DFT results

- gas-phase dissociation XeF2⁻ → XeF⁻ (as loosely held pieces) + F: ωB97M-V//ωB97X-D3(BJ) (remark: not checked against measurements) dissociation energy at 0 K 1.53 eV
- indium monophosphide, P_{In}–Si_{In}, charge +1, Cs symmetry, local vibrational mode: the 2nd highest of 10 found about its light atoms: HSE06 at r2SCAN's lattice (remark: the defect has a further local mode, which wasn't calculated; further local modes may be missing) harmonic wavenumber (64-site cell, one k-point) 428 cm-1
- gas-phase dissociative attachment (e + IrBr(CO)2 → CO + IrBr(CO)⁻): CCSD(T)//ωB97X-D3(BJ) (remark: not checked against measurements) thermochemical threshold energy at 0 K -0.86 eV
- gaseous InEt2⁻, singlet, anion of: diethylindium: ωB97X-D3(BJ) zero-point energy 3.410 eV
- C adatom overlayer on Al/Rh-terminated RhAl(110), cell cross-section 1.01 nm^2: optB88-vdW//rev-vdW-DF2 (remark: not checked against measurements; the surface itself rearranges; at best metastable in rev-vdW-DF2) mean formation energy per adsorbate (7.9 per nm², against CH4(g) and H2(g)) 3.28 eV, mean formation energy per adsorbate (10.9 per nm², against CH4(g) and H2(g)) 3.43 eV, mean formation energy per adsorbate (11.9 per nm², against CH4(g) and H2(g)) 3.54 eV
- amorphous 3:2:1 indium-gallium-zinc oxide, 10 O atoms (those within 4 Å of the defect) at interstitial H (charge -1; as H on metal; nearest metals In at 1.9 Å, In at 2.0 Å, Ga at 2.8 Å, Ga at 3.0 Å and In at 3.5 Å): DFT-r2SCAN (remark: not checked against measurements; a learned potential made the glass; the structure isn't a minimum in HSE06; usually not the lowest form at this charge; without the cell's charged background, about 0.2 eV higher per unit of positive charge) mean initial-state O 1s binding-energy shift (relative to the same atoms without the defect) -0.03 eV
- rutile TiO2 with 1 Ti replaced by La and 1 O by F in a supercell of 8 formula units, space group P1, fully optimized lattice, most stable atomic arrangement found: r2SCAN+rVV10 (remark: not checked against measurements; the rutile cell is partly reconstructed) effective coordination number of La 5.7, largest displacement of La from its ideal site 0.50 Å, largest displacement of O from its ideal site 0.51 Å, largest displacement of F from its ideal site 0.32 Å
- cubic diamond (carbon), Ag_{C} center, energetically preferred configuration in each charge state: DFT-HSE06 (remark: the spin is unsure) change in formation energy at a hydrostatic volume change of -1.5% (charge -1, Fermi level at the valence band top) 631 meV, change in formation energy at a hydrostatic volume change of +1.5% (charge -1, Fermi level at the valence band top) -617 meV, change in formation energy at -2% biaxial strain in the (001) plane in the most favourable orientation (charge -1, Fermi level at the valence band top) 1140 meV, change in formation energy at +2% biaxial strain in the (001) plane in the most favourable orientation (charge -1, Fermi level at the valence band top) -1822 meV, change in formation energy at -1% strain under uniaxial stress along [110] in the most favourable orientation (charge -1, Fermi level at the valence band top) 261 meV
- Σ = 3 asymmetrical [1-10] tilt boundary (55-4)/(-1-18) in b.c.c. tungsten: DFT-PBEsol (remark: not checked against measurements) work of separation 6.72 J/m²
- amorphous HfO2 with 6.7 OH per nm², O atom (in C5HF6O2; bonded to C, and to Hf of the surface) of reacted hexafluoroacetylacetone (enol) (split into C5HF6O2 (on Hf) and H (on O)), coverage 0.84 per nm²: r2SCAN ΔSCF on r2SCAN+rVV10 geometries (remark: its lab check passed, but had no case like this; one small patch, and a learned potential made the glass; other products may be lower) core-level O 1s binding energy (from the vacuum level of the adsorbate-free surface, calibrated to one measured line) 536.42 eV, core-level O 1s binding-energy shift (relative to the substrate's own line) 2.07 eV, initial-state part of the O 1s shift (relative to the substrate's own line) 1.34 eV, final-state (screening) part of the O 1s shift (relative to the substrate's own line) 0.73 eV
- gaseous Zr(SiCl3)Cl3⁻, doublet, anion of: trichloro(trichlorosilyl)zirconium: ωB97X-D3(BJ) Hirshfeld charge on the Zr atom 0.34 e, Hirshfeld charge on the trichlorosilyl ligand -0.48 e, least positive Hirshfeld charge on one lone Cl on the central Zr -0.31 e, most positive Hirshfeld charge on one lone Cl on the central Zr -0.27 e, Hirshfeld spin population on the Zr atom 0.77, Hirshfeld spin population on the trichlorosilyl ligand 0.12
- H-covered Si(110), reaction GeCl4(g) + H* → GeCl3* + HCl(g) (exchange with a surface group; the two bonds swap partners) at a surface Si atom, 1.25 nm² cell: HSE06-D3(BJ)//r2SCAN+rVV10 (remark: its k-points omit Γ, so the gap may be too wide) calculated gap of the thin slab with its surface states (before the step) 2.51 eV, highest occupied level of the slab (before the step, relative to vacuum) -5.53 eV, lowest unoccupied level of the slab (before the step, relative to vacuum) -3.02 eV, calculated gap of the thin slab with its surface states (at the transition state) 1.61 eV, calculated gap of the thin slab with its surface states (after the step, with any gaseous product gone) 2.50 eV, highest occupied level of the slab (after the step, with any gaseous product gone, relative to vacuum) -6.25 eV
- amorphous InGaZnO4, O atom (neighbours Ga at 1.90 Å (which has 4 O), Ga at 2.06 Å (5 O), In at 2.32 Å (5 O), In at 2.32 Å (5 O); 2.76 Å from the defect) at an O vacancy holding one H (charge +1; as H on metal; the missing O was bonded to 3 In and 1 Zn; nearest metals Zn at 1.8 Å, In at 2.1 Å, In at 2.4 Å, In at 2.5 Å and Ga at 3.6 Å): DFT-r2SCAN (remark: not checked against measurements; a learned potential made the glass; without the cell's charged background, about 0.2 eV higher per unit of positive charge; with the core hole its sign may differ) initial-state O 1s binding-energy shift (relative to its element's mean in the defect-free film) 0.57 eV, initial-state O 1s binding-energy shift (relative to the same atom without the defect) 0.43 eV
- 180° polarization domain wall on (11-20) in wurtzite-structure Al0.583Mg0.208Zr0.208N, armchair inversion domain boundary, single random configuration of 240 sites: r2SCAN+rVV10 lattice constant a (of a single domain) 3.285 Å, lattice constant c (of a single domain) 5.023 Å
- amorphous Ta2O5 with 4.7 OH/nm², reaction [C4H9O3P]H* + HfCl4 → [C4H9O3P]HfCl3* + HCl at a full inhibitor layer of butylphosphonic acid (bound by BuPO3H2 + OH* → PC4H10O3* + H2O; 4.7 per nm²), less one molecule per cell,, simulation cell cross-section 1.27 nm²: HSE06-D3(BJ)//r2SCAN+rVV10 (remark: not checked against measurements; a chelated product may be lower; one patch of a glass that a learned potential made; the reference layer relaxed to a lower form; the slab has a lower form) reaction energy (from the separated reactants to the separated products) -0.47 eV
- gas-phase reaction BH2Me → BH + CH4: ωB97M-V//PBE0-D3(BJ) (remark: not checked against measurements) activation enthalpy at 298 K (one step) 395.6 kJ/mol, Gibbs energy of activation at 298 K and 1 bar (one step) 396 kJ/mol, Gibbs energy of activation at 500 K and 1 bar (one step) 396 kJ/mol, Gibbs energy of activation at 700 K and 1 bar (one step) 395 kJ/mol